Compound & Space group & Case & Functional & Cohesive energy [eV/atom] & States at Fermi level [per eV per atom] \\
\hline
triclinic Ni$_4$Ge$_3$P$_9$ & P1 & spin polarisation off & DFT (r2SCAN) & 4.09 & 0.35 \\